Calculated properties

Compound; System; Method; Remark; Ga 1s binding energy shift in the initial-state approximation, relative to the Ga mean in the pristine film [eV]; Defect-induced initial-state shift in the Ga 1s binding energy of the same atom [eV]
a-InGaZnO (In:Ga:Zn = 1:4:1); "Ga atom (bonded to 5 O; 3.97 Å from the defect) at an O vacancy holding two H (charge +2; as one H on metal and a hydroxyl; the missing O was bonded to 2 Ga and 1 Zn; nearest metals Ga at 1.8 Å, Ga at 1.9 Å, Zn at 2.6 Å, Ga at 2.9 Å and Ga at 3.7 Å)"; r2SCAN meta-GGA; "not checked against measurements; a learned potential made the glass; without the cell's charged background, about 0.2 eV higher per unit of positive charge; with the core hole its sign may differ"; -0.16; 0.05